DFT results

defect chalcopyrite zinc indium selenide by PBEsol+D3 => formation energy from the elements -0.58 eV/atom
GeSiCSn [P3m1] by DFT (LDA) (remark: doubtful: it includes the strain energy of another functional's geometry) => formation energy from the elements 0.43 eV/atom
Hf2GeSiO8 [I-4m2] by DFT-PBE => formation energy from the elements -2.87 eV/atom
HgCdS2 [P3m1] by rev-vdW-DF2 => formation energy from the elements -0.44 eV/atom
NbHfSi2 [Pmc21] by DFT-PBE => formation energy from the elements -0.68 eV/atom
ilmenite-type zinc metasilicate [R-3] by DFT-PBEsol (remark: doubtful: it includes the strain energy of another functional's geometry) => formation energy from the elements -2.21 eV/atom [experiment: ZnSiO3 (phase not stated): formation enthalpy -1262 kJ/mol]
ordered Sb2Se0.5S0.5 [P-3m1] by r²SCAN+D3(BJ) => formation energy from the elements -0.10 eV/atom
Pb5HgS3Te3 [P3m1] by MS2 => formation energy from the elements -0.17 eV/atom
SnBaO2S [P4mm] by revPBE (remark: doubtful: it includes the strain energy of another functional's geometry) => formation energy from the elements -1.68 eV/atom
CuCoTi2 [P4/mmm] by SevenNet-0 (machine-learned potential) => formation energy from the elements -0.29 eV/atom
Zr2PbBaS6 [P4/mmm] by DFT-PBEsol => formation energy from the elements -1.38 eV/atom
ZnAgMgSi [F-43m] by SevenNet-l3i5 (machine-learned potential) => formation energy from the elements 0.09 eV/atom